Simulation summary

DFT-r2SCAN gives cobalt germanide (Co2Ge3) in C2/c, No. 15 a max. atomic-sphere spin moment m_s of 0.20 Bohr magnetons.
DFT-r2SCAN gives silver lead chloride (Ag6PbCl8) in R-3, No. 148 an average volume of silver atoms by Bader partitioning of 20.6 Å3, an average volume of lead atoms by Bader partitioning of 24.5 Å3 and an average volume of chlorine atoms by Bader partitioning of 26.4 Å3.